Calculations on KRhTe2(10-10) surface in P-3m1 (7.1 Å thick film) with PBEsol+DMFT yield a largest long-lived d-shell local moment in the paramagnetic state of 0.079 μ_B and a max. instantaneous d moment of 1.153 μ_B.